We ran r²SCAN on interstitial H in amorphous InGaZnO4 of low density (4.75 g/cm³) (mean over O sites bonded to 1 Ga + 3 Zn) (remark: a learned potential made the glass; not checked against measurements) and found that its ΔE relative to the O-site average, q = +1 is 0.01 eV.